RPA+rSE@PBEsol//r2SCAN+rVV10 gives MoOCl4/α-Al2O3(0001) (clean surface) (coverage 0.73 × 10¹⁴ cm⁻², molecular state) (remark: not checked against measurements; partly dissociated, with a bond stretched by over 18%; a bond of the surface opens) an energy of adsorption, negative when adsorption is favorable of -2.91 eV.
r2SCAN gives (La, Ta)-codoped t-HfO2 (P42/nmc) with dopants on 6.25% and 6.25% of cation sites, respectively (epitaxially strained to the (001) plane of the polar phase at 0% biaxial strain, in its own lowest-energy orientation, single Hf28La2Ta2O64 SQS) (remark: the same calculation in r2SCAN+rVV10 missed its lab check; the tetragonal cell is distorted, and is tetragonal only on average) a one third of the trace of the static dielectric tensor at fixed strain of 31.4, a clamped static out-of-plane κ for a fourfold axis lying in the film plane of 38.6, a minimum principal value of the static relative permittivity tensor at fixed strain of 18.5, an intermediate principal static dielectric constant at constant strain of 32.9 and a greatest principal value of the static relative permittivity tensor at zero strain change of 42.9.
r2SCAN+SOC predicts that C15b ZrCu5 (geometry optimized at the r²SCAN level) has a Fermi velocity averaged over the Fermi surface of 3.93 ×10⁵ m/s.
r2SCAN+rVV10 predicts that the reaction [C4H10O3P]* + MoOCl4 → Cl* + [C4H10O3P]MoOCl3* at a full inhibitor layer of butylphosphonic acid (bound by BuPO3H2 → PC4H10O3* + ½ H2; 5.4 per nm²), less one molecule per cell, on bare W(110) (1.48 nm² cell) (remark: not checked against measurements; the reference layer relaxed to a lower form) has a reaction energy from the separated reactants to the adsorbed products of -2.32 eV.